Simulation summary

With GGA-PBEsol, we obtain for the (100) surface of CoCu4 in C2/m (3.7 Å film) a magnetization M of 0.4 Bohr magnetons per atom.

Calculations on orthorhombic cadmium cobalt fluoride CdCoF4 in Cmmm with GGA-PBEsol yield a magnetization M of 0.5 Bohr magnetons per atom.

With r²SCAN, we obtain for the (100) face of tetragonal LiFeAs (lithium iron arsenide) in P4/nmm (7.6 Å thick) a magnetization M of 0.8 Bohr magnetons per atom.

With GGA-PBEsol, we obtain for monoclinic CrBr2 (chromium(II) bromide) in C2/m (remark: not the ground state) a magnetization M of 1.3 Bohr magnetons per atom.

With GGA-PBEsol, we obtain for the (0001) face of rhombohedral intermetallic Fe3Ni2 in R-3m (8.1 Å thick) a magnetization M of 2.0 Bohr magnetons per atom.

Calculations on the (001) face of rutile vanadium dioxide in P42/mnm (7.1 Å thick) with WC yield a magnetization M of 0.2 Bohr magnetons per atom.

With r²SCAN, we obtain for the (010) face of monoclinic titanium chromium nitride Ti3CrN4 in C2/m (7.4 Å thick) a magnetization M of 0.3 Bohr magnetons per atom.

Calculations on a (10-10) film of TiCrSb2 (about 14 Å thick, with Bi for the outermost Sb) with LDA yield a magnetization M of 0.6 Bohr magnetons per atom.

With GGA-PBEsol, we obtain for the (110) face of cubic intermetallic MnPd2Li in Fm-3m (8.5 Å thick) a magnetization M of 1.2 Bohr magnetons per atom.

With LDA, we obtain for the (0001) surface of dhcp Co in P63/mmc (13.9 Å film) a magnetization M of 1.6 Bohr magnetons per atom.

With GGA-PBE, we obtain for the (110) face of cubic HoS (holmium monosulfide) in Fm-3m (3.9 Å thick) a magnetization M of 1.6 Bohr magnetons per atom.

Calculations on the (010) surface of MnFe2Co in Imm2 (8.1 Å film) with GGA-PBE yield a magnetization M of 2.2 Bohr magnetons per atom.